Simulation summary

DFT-PBEsol run on Cu8Sn(110) slab [I4/mmm], thickness t = 11.0 Å finished: WF = 4.63 eV
DFT-PBEsol run on TiTa2Ru5Al2(110) slab [P4/mmm], thickness t = 8.7 Å finished: calculated bandgap energy = 0.00 eV
DFT-PBEsol run on Heusler TiNi2Ga(110) slab, thickness t = 6.2 Å finished: DOS within ~0.2 eV of E_F = 0.679 states/eV per atom
DFT-r2SCAN run on TaVFe [Imma] finished: bulk elastic modulus = 246 GPa
DFT-PBEsol run on CoNi3Al4 [Cmmm], aluminum-site zinc, 6.25% Zn substitution finished: cell parameter a = 5.685 Å, b = 11.51 Å, c = 2.838 Å, average nearest-neighbor distance at the 8-coordinate dopant site = 2.491 Å, volume change per atom = -0.144 %
DFT (LDA) run on Ga3AlP2NAs [Pm] finished: volume per atom = 18.1 Å3/atom
DFT-r2SCAN run on Zn6SSe2Te3 [P3m1] finished: formation energy per atom = -0.68 eV atom⁻¹
DFT-r2SCAN run on AuCuSn2 [P-1], tin-site antimony (site 3 of 3), 1/12 substitution finished: cell parameter a = 4.283 Å, b = 5.263 Å, c = 11.26 Å, average nearest-neighbor distance at the 6-coordinate dopant site = 2.806 Å, volume change per atom = 0.493 %